formula & space group & system & lab value & theory & remark & result \\
\hline
Bi$_4$FeAl$_7$O$_{18}$ & P2 & - & - & r²SCAN & - & largest spin moment on one atom 4.140 μB \\
Ruddlesden-Popper Sr$_2$MnO$_4$ & - & - & ordered moment = 2.42 μB (K2NiF4 type, for Mn, along c, neutron diffraction) & GGA-PBE & - & largest spin moment on one atom 2.582 μB \\
Sr$_3$BVO$_7$ & P6$_3$mc & - & - & PBE+U & - & largest spin moment on one atom 0.000 μB \\
LiVF3 & R-3 & - & - & revTPSS & - & largest spin moment on one atom 2.363 μB \\
MnZnO$_2$ & Pmc2$_1$ & -3% (001) biaxial strain & - & WC & - & largest spin moment on one atom 4.194 μB \\
6H-perovskite NaBa$_3$Ru$_2$O$_9$ & - & - & - & r²SCAN & not the ground state & largest spin moment on one atom 1.214 μB \\
iron orthoniobate & Cmmm & collinear AFM, moments changing sign from one (110) plane to the next & - & LDA & - & largest spin moment on one atom 3.819 μB; energy relative to the ferromagnetic start -68.71 meV per Fe atom \\
Cs$_2$CoSe$_2$ & Ibam & - & - & GGA-PBEsol & not the ground state & largest spin moment on one atom 2.124 μB \\
Cs2NaFeF6 & Fm-3m & -4.5% biaxial strain in the (001) plane & - & LDA & - & largest spin moment on one atom 3.869 μB \\
LaBi$_2$FeO$_6$ & R3 & pressure: 10 GPa & - & LDA & - & largest spin moment on one atom 4.047 μB \\
SbFeO$_3$ & P4mm & - & - & rev-vdW-DF2 & - & largest spin moment on one atom 3.697 μB \\
La$_2$ScFeO$_6$ & R$\bar{3}$ & pressure: 5 GPa & - & r²SCAN & doubtful: the run may have ended in a false, metastable or unconverged electronic or spin state & largest spin moment on one atom 2.724 μB \\